First-principles data

1. chalcopyrite copper aluminium disulphide (space group No. 122): r2SCAN's harmonic phonons, and in part a learned potential's expansion of a structure that it relaxed and DFT didn't zero-point correction to Eg calculated with r2SCAN phonons -83 meV, Eg(300 K) − Eg(static) with r2SCAN phonons -122 meV, rate of band-gap change with temperature around 300 K, using r2SCAN lattice dynamics -0.429 meV/K
2. full-Heusler Fe2TaAl (space group No. 225): r2SCAN's harmonic phonons, and in part a learned potential's expansion of a structure that it relaxed and DFT didn't zero-point correction to Eg calculated with r2SCAN phonons -45 meV, Eg(300 K) − Eg(static) with r2SCAN phonons -74 meV, rate of band-gap change with temperature around 300 K, using r2SCAN lattice dynamics -0.171 meV/K